According to harmonic transition-state theory on optB88-vdW//rev-vdW-DF2, the reaction Cu(P(CH3)3)(Cp)* → Cu(Cp)* + P(CH3)3* on Al-terminated θ-CuAl2(001) precovered with 21.9 Cu per nm² (1.83 nm² cell) (remark: the same calculation in rev-vdW-DF2 missed its lab check on clean surfaces' barriers; an adsorbate's ring lies on the surface, and has nearly left its metal; it may split as it lands; the layer has a lower arrangement that the search missed; the layer is metastable; may be too fast, as any rise to the separated fragments isn't counted) has a log10 of the forward rate constant in s⁻¹ at 200 °C of 10.1, a log10 of the forward rate constant in s⁻¹ at 300 °C of 10.5 and a log10 of the forward rate constant in s⁻¹ at 400 °C of 10.7.
At the r2SCAN+rVV10//rev-vdW-DF2 level, the decomposition of surface-bound Ni(PF3)3 to surface-bound Ni(PF3)2 and PF3 on aluminum-terminated Ni2Al3(10-11) (remark: this method puts whole depositions too far uphill; an adsorbate has partly split) shows a ΔEr (each adsorbed species calculated separately) of -2.06 eV.
According to rev-vdW-DF2, gaseous ZnC8H17NO2, the monomer of Zn4(C7H14NO2)4(Me)4 (C7H14NO2 has SMILES CC(C)N(C(=O)[O-])C(C)C) (from the crystal with space group P41, 4 formula units per primitive cell) has a permanent dipole moment of 2.32 D.
At the DD-RSH-CAM level, interstitial Co in cubic Sc2O3 (space group Ia-3) (remark: a lower state may be missing; a charge may not be stable; the carriers may be the host's own; this method missed its lab check) shows a highest stable defect charge state of 5 e.
At the HSE06 level, a zirconium atom occupying a gallium lattice site in zincblende GaP (charge -1, spin 1, about Td symmetry) shows a total spin population on the Ga atoms of 0.37 electrons, a total spin population on the P atoms of 0.49 electrons and a total spin population on the Zr atoms of 1.14 electrons.
According to r2SCAN+rVV10, a 6-layer stack of BN in Ab Ca Bc Ca Ab Bc stacking (sites lettered from the bottom, anions in capitals) (remark: not checked against measurements) has a valence-band maximum (VBM) energy referenced to the upper vacuum level, at a fraction 0.98 of the path from Γ to K of -5.775 eV, a wavefunction weight on layer 1 from the bottom at the valence band edge Ev of 0.00 %, a wavefunction weight on layer 2 from the bottom at the valence band edge Ev of 3 %, a wavefunction weight on layer 3 from the bottom at the valence band edge Ev of 94 %, a wavefunction weight on layer 4 from the bottom at the valence band edge Ev of 3 % and a wavefunction weight on layer 5 from the bottom at the valence band edge Ev of 0.00 %.
According to PBEsol, the band of the symmetric Hf-N stretch of NH bonded to two Hf and Mo (mixed with the antisymmetric Hf-O stretch of O bonded to two Hf and Mo; one mode per cell) at the reacting site after the step N-H* + MoO2Cl2 → N-MoO2Cl* + HCl on amine-functionalized monoclinic HfO2(001) (3.8 bridging NH2 per nm², 3.8 bridging OH per nm²) (1.1 nm² cell) (remark: not checked against measurements; the product may have lower forms; less sure, as it couples to atoms that were held) has an infrared band strength per cell for out-of-plane polarisation of 0.6 km/mol.
According to PBEsol, the band of the bend of SiH bonded to two Cl and Si (the lower in wavenumber of 2 such; one mode per cell) at the reacting site after the step SiHCl3(g) → SiHCl2* + Cl* (at the two atoms of one dimer (bare Si and bare Si)) on (2×1) Si(001) with Cl termination everywhere else (2.4 nm² cell) (remark: not checked against measurements; the product may have lower forms) has an infrared band strength per cell for out-of-plane polarisation of 44 km/mol.
According to harmonic transition-state theory on optB88-vdW//rev-vdW-DF2, the reaction SiHCl3* → SiHCl2* + Cl* on Si-terminated IrSi(011) (axes b < a < c) precovered with 2.5 CH2CHCH2 per nm² (1.57 nm² cell) (remark: the same calculation in rev-vdW-DF2 missed its lab check on clean surfaces' barriers; the barrier may be too high, as the path starts above the reactants' lowest state; the layer rearranges into a higher form than its reference, and a lower one may exist; the saddle is mainly another motion than the bond's breaking; further bonds break past the saddle) has a log10 of the forward rate constant in s⁻¹ at 200 °C of 5.6, a log10 of the forward rate constant in s⁻¹ at 300 °C of 6.7, a log10 of the forward rate constant in s⁻¹ at 400 °C of 7.5, a log₁₀(k_−1/s⁻¹), reverse step, per site with θ = 1 for each reacting adsorbate, T = 300 °C of -0.6 and a log10 of the unblocked reaction probability per gas-surface encounter at 300 °C (no blocking by the layer) of -5.0.
At the r2SCAN+rVV10//rev-vdW-DF2 level, CO* → C* + O* at the Si-terminated NbSi2(10-12) surface covered beforehand by 13.7 Si per square nanometre (1.53 nm² cell) (remark: the same calculation in rev-vdW-DF2 missed its lab check on clean surfaces' barriers; the surface itself rearranges; the layer has a lower arrangement that the search missed) shows an activation energy from the adsorbed reactant of 0.91 eV.
At the rev-vdW-DF2 level, the bond-breaking step CH3CH(CH3)OH* → CH3CH(CH3)O* + hydrogen adatom on ruthenium (0001) with a preadsorbed CH2CHCH2 density of 2.9 nm⁻² (1.02 nm² cell) (remark: this method missed its lab check on clean surfaces' barriers; it binds differently on the clean surface) shows a coverage-induced shift of the transition-state energy from its clean-surface value, both relative to the gas phase of 0.00 eV.
At the binary-encounter-Bethe (BEB) theory on G0W0 levels//ωB97X-D3(BJ) level, gaseous TeMe(vinyl) (name: methyl(vinyl)tellurium) (remark: not checked against measurements) shows a σ_ion (total, electron impact, 8 eV) of 0.123 Å², a σ_ion (total, electron impact, 10 eV) of 0.874 Å², a σ_ion (total, electron impact, 12 eV) of 1.93 Å², a σ_ion (total, electron impact, 15 eV) of 3.83 Å², a σ_ion (total, electron impact, 20 eV) of 7.07 Å² and a σ_ion (total, electron impact, 30 eV) of 11.3 Å².
According to HSE06, an O vacancy with 2 N in place of 2 O beside it near the interface of amorphous Al2O3 on β-Ga2O3(-201) (1.1 Å into the β-Ga2O3 from interface 1) (remark: one site in one model) has a net spin magnetic moment in charge state 0 of 0.00 μ_B.
According to r²SCAN, a Ga atom (bonded to 5 O; 3.55 Å from the defect) at an O vacancy with one H 2.3 Å away (charge +1; as H on metal; the missing O was bonded to 1 In, 1 Ga and 2 Zn; the metals nearest to the vacant site are Ga at 2.0 Å, Zn at 2.2 Å, Zn at 2.4 Å, In at 3.0 Å and Ga at 3.1 Å) in amorphous form of InGaZnO4 (remark: such values missed their lab check; a learned potential made the glass) has a quadrupole interaction constant C_Q of the ⁷¹Ga nucleus of -25.6 MHz and a quadrupolar asymmetry of 0.25.
According to PBEsol on r2SCAN geometries, one impact of a neutral 25 eV Ar atom on bare α-SiO2 (quartz) (0001), siloxane-closed (incident along the normal, on a line that passes 1.66 Å from O at the top and 1.59 Å from O 0.2 Å below the top, slab at 0 K, at the moment of the greatest force on the projectile) (remark: not checked against measurements; one trajectory, not a mean) has a relative potential energy (reference: substrate at rest, projectile far from the surface) of 7.02 eV.
At the HSE06 level, a pair made of an iron atom occupying a gallium lattice site and a gallium vacancy in alpha-GaN (net spin 5 μB at charge -1 and 6 μB at charge -2) (remark: may be a broken-symmetry spin state; the spin is unsure) shows a generalised configuration coordinate offset ΔQ between the -1 and -2 charge states of 1.25 amu^½ Å and a ΔR_max between charge states -1 and -2 of 0.09 Å.
At the r2SCAN ΔSCF on r2SCAN+rVV10 geometries level, a surface O atom (bonded to 5 Al; 2.2 Å below the adsorbate-free surface's top heavy atom; one of 2 alike) beside reacted SF4 (split into F3S (on O) and F (on Al)) on clean (0001)-oriented α-Al2O3 surface (coverage 0.73 per nm²) (remark: its lab check passed, but had no case like this; other products may be lower) shows an O 1s core ionization energy (relative to the vacuum level of the surface with no adsorbate, calibrated using one experimental peak) of 535.65 eV, a binding energy offset of the oxygen 1s photoemission peak from the substrate's own peak of 0.31 eV, an O 1s CLS in the initial-state approximation, relative to the substrate peak of 0.35 eV and a final-state term of ΔEB(O 1s) relative to the substrate peak of -0.04 eV.
At the binary-encounter-Bethe (BEB) theory on G0W0 levels//ωB97X-D3(BJ) level, gaseous Mo(CF3)F5 (name: pentafluoro(trifluoromethyl)molybdenum) (remark: not checked against measurements) shows a Maxwellian electron-impact ionization rate coefficient at Te = 2 eV of 3.7e-17 m³/s, a Maxwellian electron-impact ionization rate coefficient at Te = 3 eV of 6e-16 m³/s, a Maxwellian electron-impact ionization rate coefficient at Te = 5 eV of 7e-15 m³/s and a Maxwellian electron-impact ionization rate coefficient at Te = 10 eV of 5.8e-14 m³/s.
At the r²SCAN level, interstitial O at the Ga core of the 90° Shockley partial in GaSb (space group F-43m) (Burgers vector 1/6⟨112⟩, line along ⟨110⟩, glide plane (111), core structure: glide set, with the double-period reconstruction, one defect per 17.3 Å of line) shows an O nearest-neighbour distance at the dislocation core (q = 0) of 1.78 Å, a Löwdin charge on O at the dislocation core in charge state 0 of -0.76 e, a distance from the dislocation core center to the most stable site, q = 0 of 1.8 Å and an excess Voronoi volume of its most stable site in the clean dislocation core, for charge state 0 of -0.5 %.
At the DD-PBE0 on HSE06 geometries level, a pair made of a titanium atom occupying a hafnium lattice site and a hafnium vacancy in HfSiO4 (space group I41/amd) (charge -1, spin 1/2, about C1 symmetry, nucleus: Hf with 8 O at 1.97 to 2.36 Å, 2.36 Å from the atom with the most spin) (remark: this charge is never the stable one; the isotropic part lacks core polarization) shows an isotropic hyperfine coupling constant of ¹⁷⁷Hf of -12.6 MHz and a ¹⁷⁷Hf anisotropic hyperfine parameter b (A∥ = a + 2b) of -0.42 MHz.
According to HSE06-D3(BJ)//r2SCAN+rVV10 with a CCSD(T) cluster correction, the etch step (*N)2(*NH)Sn(NH2) + HF(g) → (*N)2(*NH)SnF + NH3(g) (HF replacing NH2; Sn in place of the reacting Si atom) on β-Si3N4(0001) with 6.0 NH2 and 6.0 NH per nm² (1.50 nm² cell) (remark: r2SCAN+rVV10 missed its lab check on barriers) has an activation energy from the adsorbed state of 0.36 eV, a ΔETS vs. isolated reactants of -0.34 eV and a reverse barrier from the adsorbed products of 0.40 eV.
At the r²SCAN level, N on O's site next to Zn on Cu's site in Cu2O (space group Pn-3m) (charge 0) (remark: such values missed their lab check, which had only other elements) shows an initial-state Cu 2p core-level shift (CLS) in binding energy vs. pristine bulk, mean over 3 atoms 2.3 Å from the defect centre of 0.03 eV, an initial-state Cu 2p core-level shift (CLS) in binding energy vs. pristine bulk, mean over 6 atoms 3.2 Å from the defect centre of 0.11 eV, an average initial-state Cu 2p core-level shift (CLS, binding-energy scale) from pristine bulk for 2 atoms in the shell 3.8 Å from the defect center, lower in value of the shell's 2 environments of -0.13 eV, a Cu 2p BE(defective) − BE(pristine), initial state only, 3-atom mean for the higher-valued of 2 kinds of site at 3.8 Å from the defect centre of 0.09 eV and an initial-state Cu 2p core-level shift (CLS) in binding energy vs. pristine bulk, mean over 3 atoms 4.3 Å from the defect centre of -0.14 eV.
According to rev-vdW-DF2, atomic oxygen adsorbed on the Si–Ti-terminated (0001) surface of Ti5Si3 (the most weakly bound atom of an adsorbed layer of 4.2 O atoms/nm² (2 per cell), with the others left on the surface, most stable site) has a maximum displacement of a substrate atom due to all O atoms in the supercell of 0.35 Å and a substrate deformation energy per supercell caused by all its O atoms of 0.67 eV.
At the HSE06 on r2SCAN geometries level, an O atom (bonded to 1 In and 3 Zn; 2.85 Å from the defect) at an O vacancy with one H 3.7 Å away (charge -1; as H on metal; the missing O was bonded to 1 Ga and 3 Zn; the metals nearest to the vacant site are Ga at 1.3 Å, Ga at 1.7 Å, Zn at 2.3 Å, Zn at 3.3 Å and Zn at 3.4 Å) in amorphous mixed oxide of indium, gallium and zinc in the atomic proportions 1:3:6 (remark: such values missed their lab check; a learned potential made the glass; metals trap two of the electrons, and in HSE06 such forms are almost never as stable as charge +1) shows a C_Q (e²qQ/h) of ¹⁷O of -2.44 MHz.